Computed values

crystal & symmetry & functional & calculated minimum direct energy gap [eV] \\
\hline
KGeAs & #160 & WC & 0.425 \\
BeZnS$_{2}$ & #115 & GLLB-SC & 5.192 \\